| compound | symmetry | case | functional | remark | result |
|---|---|---|---|---|---|
| Re substituting for Mo at the Σ3 (111)[1-10] symmetric tilt grain boundary in bcc Mo | - | boundary area 0.17 nm² per rhenium atom, laterally clamped tension normal to the boundary at 0 K, bicrystal with 30 sites, least width 4.5 Å, boundary spacing 14 Å, clean bicrystal length as gauge length, tension counted positive | RPBE | - | normal stress σ_n (ε = 18%) 33.2 GPa |
| silicon | Fd-3m, no. 227 | substitutional Sb solute on the Si site at a coherent (111) twin boundary, defect charge of +1 | r2SCAN (VASP) | - | Q_Bader(Sb), site nearest the fault plane -0.4 e; d_min(Sb–Si) at the site closest to the fault plane 2.562 Å; distance of the Sb atom from its nominal position when occupying the site nearest the fault plane 0.01 Å; net atomic charge of Sb from Bader analysis, far from the fault -0.4 e; smallest antimony–silicon separation well away from the fault 2.559 Å; off-center displacement of Sb far from the fault 0.00 Å |
| reaction Ti(CH3CH(CH2)CH3)Br3* + H* → TiBr3* + CH3CH(CH3)CH3* on Al-terminated γ-TiAl(110) | - | - | rev-vdW-DF2 | this method puts whole depositions too far uphill | ΔE of reaction with adsorbates at infinite separation 0.00 eV |
| amorphous SiO2 with 4.1 OH/nm² | - | reaction OH* + MeSO3H → O3SMe* + H2O (MeSO3H = methanesulfonic acid), cell footprint 1.45 nm², gas pressure set to 10 Pa | transition-state theory on r2SCAN+rVV10 | this method missed its lab check on sticking probabilities; one patch of a glass that a learned potential made; the slab has a lower form | Arrhenius activation energy of the reaction from the adsorbed state at 250 °C 0.57 eV; log10(ν / s⁻¹) of the reaction out of the adsorbed state at 250 °C 11.0; common logarithm of the forward reaction rate coefficient (per second, from the adsorbed state) at 250 °C 5.5; log10(k_rev/s⁻¹) at 250 °C 8.6; decadic logarithm of the reaction probability per incident molecule at 250 °C -1.6 |
| amorphous In-Ga-O with In:Ga = 1:5 | - | O atom (bonded to 3 Ga; 2.61 Å from the defect) at interstitial H (charge -1; as H on metal; nearest metals Ga at 1.5 Å, Ga at 2.5 Å, In at 2.5 Å, Ga at 3.0 Å and Ga at 3.2 Å) | LAK on r2SCAN geometries | such values missed their lab check; a learned potential made the glass; usually not the lowest form at this charge; includes a lasting rearrangement of the glass | ¹⁷O quadrupole coupling constant (C_Q) 6.35 MHz |
| amorphous In-Zn-O with In:Zn = 1:1 | - | O atom (bonded to 1 In and 2 Zn; 3.86 Å from the defect) at interstitial H (charge -1; as H on metal; nearest metals Zn at 1.7 Å, Zn at 1.8 Å, In at 2.2 Å, Zn at 3.3 Å and Zn at 3.3 Å) | DFT (r2SCAN) | such values missed their lab check; a learned potential made the glass; usually not the lowest form at this charge; includes a lasting rearrangement of the glass | ¹⁷O quadrupole coupling constant (C_Q) 4.00 MHz; quadrupolar asymmetry 0.87 |
| IGZO | P2/m, no. 10 | Zn(i) center, cation-ordered structure, lowest-energy configuration for each charge state | DFT (r2SCAN) | the same atoms are lower as another defect; not checked against measurements | lowest diagonal component of the elastic dipole tensor in its principal axes, for charge state +2 and a Fermi level at the valence band edge (positive if it swells the crystal) 9.1 eV; P_2 (principal elastic dipole components ordered P_1 ≤ P_2 ≤ P_3, positive = expansive), q = +2, E_F = E_VBM 15.6 eV; highest elastic dipole principal value for the defect with charge +2, Fermi level at the top of the valence band (expansion positive) 33.6 eV |
| ligand loss from W((CH3)3CN)(N(CH3)2)* to give W(N(CH3)2)* and (CH3)3CN* on W(110) | - | - | r2SCAN+rVV10//rev-vdW-DF2 | the same calculation in rev-vdW-DF2 missed its lab check; an earlier saddle may be higher; the saddle is mainly another motion than the bond's breaking | reaction barrier measured from the adsorbed reactant 0.55 eV |